DFT results

We ran r²SCAN on hexagonal V-Pd compound VPd₃ (P6₃/mmc) and found that its net moment is 0.32 μB per atom.
We ran LDA on monoclinic WMo₂CrC₄ (tungsten molybdenum chromium carbide) (Cm) and found that its density of states within about 0.4 eV of the Fermi level is 0.262 states/eV per atom.
We ran HISS on tetragonal Pb₂CdSeTe₂ (I4/mmm) and found that its calculated band gap is 0.44 eV.
We ran r2SCAN+D3(BJ) on orthorhombic C₈O₄Te₂ (Pnnm) and found that its energy of formation is 0.01 eV per atom.
When trigonal In₂Al₄As₅P (P3m1) is calculated with SevenNet-l3i5 (machine-learned potential), the energy of formation is -0.39 eV per atom.
When monoclinic HfTaSnSe₆ (hafnium tantalum tin selenide) (Cm) (at 4.5 gigapascals) is calculated with r2SCAN+D3(BJ), the longest distance from Ta to its first shell of neighbours is 2.591 Å and the change in volume is -9.607 %.
We ran optB86b-vdW on tetragonal Rh-Sn compound RhSn₂ (I4/mcm) (-1% biaxial strain parallel to (110)) and found that its density of states within about 0.2 eV of the Fermi level is 0.395 states/eV per atom.
When cubic W (Pm3̄n) ([111] axis strained uniaxially by +2%) is calculated with PBEsol, the energy relative to the unstrained cell is 5.451 meV/atom and the uniaxial stress, positive in tension is 5.676 GPa.
When YFeIrSi2 (I-4m2) (-2% biaxial strain in the (001) plane) is calculated with r²SCAN, the volume is 15.3 Å³ per atom.
When TiPtAg2 (P21/m) is calculated with PET-OMat-S (machine-learned potential) (remark: without LO-TO splitting), the top optical phonon is 229 cm⁻¹.
We ran HSE06 on hexagonal V-Pt-Ga compound VPtGa (P6₃/mmc) (remark: not the ground state; doubtful; without LO-TO splitting) and found that its top optical phonon is 251 cm⁻¹.
We ran revTPSS on orthorhombic ordered YSc₀.₅Ga₀.₅N₂ (Pmm2) and found that its calculated band gap is 0.54 eV.